Computed values

| Crystal | Space group | System | Theory | Remark | γ<sub>surf</sub> [J/m2] |
|---|---|---|---|---|---|
| Y<sub>2</sub>ZnIn (110) | Fm-3m, #225 | 5.1 Å thick film | PBEsol | - | 1.14 |
| WCoPt<sub>2</sub> (100) | I4/mmm, #139 | 5.7 Å thick film | EAM (force field) | - | 2.29 |
| MoNiB<sub>2</sub> (001) | Pnma, #62 | 4.5 Å thick film | r²SCAN | - | 2.35 |
| Rh2ZnIn2 | P4/mbm | (100) surface, 13.0 Å film | r²SCAN | - | 1.76 |
| Cd<sub>2</sub>ZnS<sub>2</sub>Te (100) | Imm2, #44 | 8.3 Å thick film | r²SCAN | - | 0.31 |
| ZrMoN (101) | P4/nmm, #129 | 11.8 Å thick film | optB88-vdW | doubtful: it includes the strain energy of another functional's geometry | 3.36 |
| ScInS<sub>2</sub> (11-20) | R-3m, #166 | 5.5 Å thick film | HSE06 | - | 0.72 |
| MnFe2Co | Pmm2 | (110) surface, 5.7 Å film | PBEsol | - | 3.08 |
| CoPd<sub>2</sub>Al<sub>3</sub> (110) | P4/mmm, #123 | 6.2 Å thick film | r²SCAN | doubtful: it includes the strain energy of another functional's geometry | 1.68 |
| Y<sub>6</sub>In<sub>3</sub>O<sub>2</sub> (101) | I4/mmm, #139 | 9.1 Å thick film | PBEsol | - | 1.05 |
| MoIr<sub>2</sub> (101) | I4<sub>1</sub>/amd, #141 | 7.6 Å thick film | SevenNet-l3i5 (machine-learned potential) | - | 2.95 |
| Ti6CrGa5 | Immm | (001) surface, 6.0 Å film | r²SCAN | doubtful | 1.43 |
| CoPt2 | I4/mmm | (100) surface, 5.4 Å film | r²SCAN | - | 1.99 |
| Ag2MnCr2S6 | C2/m | (010) surface, 15.4 Å film | r2SCAN+rVV10 | doubtful: it includes the strain energy of another functional's geometry | 0.84 |
| MgYAuCu (110) | F-43m, #216 | 7.1 Å thick film | r²SCAN | - | 1.08 |
| Mg<sub>4</sub>ZnIn<sub>5</sub> (101) | P4/mmm, #123 | 9.4 Å thick film | HISS | doubtful: it includes the strain energy of another functional's geometry | 0.63 |
| SrNiAl<sub>2</sub> (11-20) | R-3m, #166 | 6.3 Å thick film | r²SCAN | - | 1.15 |
| AgGe<sub>2</sub>As<sub>3</sub> (010) | Cc, #9 | 12.2 Å thick film | r2SCAN+D3(BJ)-ATM+SOC | doubtful: it includes the strain energy of another functional's geometry | 0.69 |
| RbZnInAs<sub>2</sub> (100) | C2/m, #12 | 20.2 Å thick film | PET-OMAD-S (machine-learned potential) | - | 0.40 |
| RuPt<sub>2</sub> (001) | I4/mmm, #139 | 17.5 Å thick film | HISS | doubtful: it includes the strain energy of another functional's geometry | 1.98 |
| ScGeSe (100) | P4/nmm, #129 | 5.5 Å thick film | r²SCAN | - | 1.20 |
| Ca<sub>3</sub>CuN<sub>2</sub>O (110) | P4/mmm, #123 | 12.3 Å thick film | r2SCAN+rVV10 | - | 0.89 |
| Sc<sub>3</sub>Rh<sub>2</sub> (0001) | P-3m1, #164 | 5.5 Å thick film | HSE06 | doubtful: it includes the strain energy of another functional's geometry | 0.96 |
| VMoSi | P-62m | (10-10) surface, 23.0 Å film | LDA | doubtful: it includes the strain energy of another functional's geometry | 2.96 |